First-principles data

monoclinic cesium sodium zinc oxide CsNaZn$_{3}$O$_{4}$ [Cm] was studied in DFT (r2SCAN), where its effective mass of holes in the b direction equals 1.8 m0, its hole effective mass at 7° from [10$\bar{1}$] equals 4.1 m0 and its hole effective mass at 20° from [101] equals 14 m0.
Within r2SCAN+rVV10, orthorhombic U(BH$_{4}$)$_{4}$ [Cmcm] is found to have an effective mass of holes in the b direction of 20 m0 and an effective mass of holes in the a direction of 25 m0.
Within r2SCAN+rVV10, monoclinic thallium thulium scandium selenide Tl$_{3}$TmSc$_{2}$Se$_{6}$ [C2/m] is found to have an effective mass of holes along c* of 0.14 m0, an effective mass of holes in the a direction of 0.50 m0 and an effective mass of holes in the b direction of 0.51 m0.
K2ReN3 [Cmcm] was studied in DFT (r2SCAN), where its effective mass of holes in the b direction equals 6.5 m0 and its hole effective mass along c equals 6.5 m0.
Within r2SCAN+rVV10, hexagonal Rb$_{3}$K$_{3}$Se$_{4}$S$_{2}$ [P$\bar{6}$2m] is found to have an effective mass of holes in the a–b plane of 4.4 m0 and a hole effective mass along c of 1.1 m0.
Within r2SCAN+rVV10, β-KBiP2Se6 is found to have a hole eff. mass (19° from c) of 0.94 m0, an effective mass of holes in the b direction of 3.4 m0 and an effective hole mass along a direction tilted 19° from the normal to the b–c plane of 4.0 m0.
triclinic silver lead neptunium chloride Ag$_{2}$PbNpCl$_{8}$ [P$\bar{1}$] was studied in r2SCAN+rVV10, where its hole effective mass at 6° from [110] equals 0.97 m0, its hole effective mass m$_{h}$* at 12° from the (001) normal equals 1.1 m0 and its hole effective mass at 12° from [1$\bar{1}$0] equals 15 m0.
Within r2SCAN+rVV10, monoclinic Pu(HF$_{2}$)F$_{3}$ [C2/c] is found to have an effective mass of holes in the b direction of 14 m0 and an effective mass of holes in the a direction of 34 m0.